First-principles data

* Cd3STe2 in P3m1, neutral Cd vacancy (site 5 of 6), 48-atom cell, from the pure elements: vdW-DF2 (remark: doubtful: it includes the strain energy of another functional's geometry) defect formation energy 1.13 eV
* Rh3BSn in #127, (100) surface, 11.4 Å film: r²SCAN+SOC work function 4.26 eV
* Ti4CrAlC2 in P-6m2: GGA-PBEsol bulk modulus 146 GPa
* TiNbCSn in #164, neutral C vacancy defect (next to 6 Nb), 32-atom cell, from the pure elements: GAM (remark: doubtful: it includes the strain energy of another functional's geometry) defect formation energy 0.74 eV